Mo2 Re2 S3 Se2 Te3 [Cm] | r2SCAN+D3(BJ)-ATM (remark: doubtful: it includes the strain energy of another functional's geometry) | energy of mixing from Mo4S3Se2Te3 and Re4S3Se2Te3 in the Cm structure: 31.77 meV/atom